According to a calculation of masses (PBEsol's bands fitted to HSE06's, with spin-orbit coupling), CsCaI3 in P63/mmc (carriers: both) has a valence-band N_v*K* at the HSE06 level of 2.3, an assured hole complexity factor calculated with the HSE06 hybrid functional of 2.3 and a smallest HSE06 direct gap between the top two valence bands near the band edge of 0.11 eV.
At the a calculation of masses (PBEsol's bands fitted to HSE06's, with spin-orbit coupling) level, RbICl2 in R-3m (carriers: both) shows a valence-band N_v*K* at the HSE06 level of 1.8, an assured hole complexity factor calculated with the HSE06 hybrid functional of 1.3 and a smallest HSE06 direct gap between the top two valence bands near the band edge of 0.58 eV.
According to hybrid DFT (HSE06), rhombohedral MoS2 has a valence-band N_v*K* at the HSE06 level of 1, a m*_DOS,h (HSE06) of 0.61 m0, a minimum effective mass of holes over all directions at the HSE06 level of 0.54 m0, a maximum effective mass of holes over all directions with the HSE06 hybrid functional of 0.83 m0, a smallest HSE06 direct gap between the top two valence bands near the band edge of 2.46 eV and an assured hole complexity factor calculated with the HSE06 hybrid functional of 1.
According to hybrid DFT (HSE06), MoSe2 in P63/mmc has a valence-band N_v*K* at the HSE06 level of 1.1, a m*_DOS,h (HSE06) of 0.80 m0, a minimum effective mass of holes over all directions at the HSE06 level of 0.64 m0, a maximum effective mass of holes over all directions with the HSE06 hybrid functional of 1.29 m0, a smallest HSE06 direct gap between the top two valence bands near the band edge of 0.30 eV and an assured hole complexity factor calculated with the HSE06 hybrid functional of 1.1.